BeCN2 in I-42d, #122 by DFT-PBE -> calculated minimum vertical gap between the valence and conduction bands 4.48 eV
K4Cr3Br7F6 in P-6, #174 by r2SCAN+U -> V/N 24 Å³/atom